a-InGaZnO<sub>4</sub> (cooling rate 270 K/ps), O atom (bonded to 2 In and 1 Ga; 2.49 Å from the defect) at interstitial H (charge -1; as a hydroxyl; nearest metals Zn at 2.1 Å, Ga at 2.3 Å, Ga at 2.5 Å, In at 2.9 Å and In at 3.2 Å); r²SCAN (remark: such values missed their lab check; a learned potential made the glass; metals trap two of the electrons, and in HSE06 such forms are almost never as stable as charge +1; includes a lasting rearrangement of the glass); ¹⁷O C_Q: 5.10 MHz; asymmetry parameter of the nuclear quadrupole interaction: 0.56